Calculated properties

[HSE] LuCoH₃(100) slab [Cmcm], 3.5 Å slab: electron affinity = 1.95 eV
[r2SCAN+D3(BJ)-ATM] Mg₂CdO₃(010) slab [Cc], 5.0 Å slab: electron affinity = 3.24 eV
[r2SCAN+D3(BJ)+SOC] ScSbSeTe₂ [C2/m], isolated sheet, 2 monolayers: electron affinity = 4.22 eV
[GGA-PBEsol] MgSn₂As₂(112̄0) slab [R3̄m], 6.1 Å slab: electron affinity = 3.94 eV
[HISS] NaLi₂LaP₂(101̄0) slab [P3̄m1], 11.1 Å slab: electron affinity = 3.02 eV
[HSEsol] SnTaNbO6 [Cm], (010) surface, 7.7 Å film: electron affinity = 3.17 eV
[GGA-PBEsol] ScNbO4 [C2/m], (100) surface, 12.3 Å film: electron affinity = 4.54 eV
[HSE] Si2CGe [C2], (100) surface, 12.0 Å film: electron affinity = 4.59 eV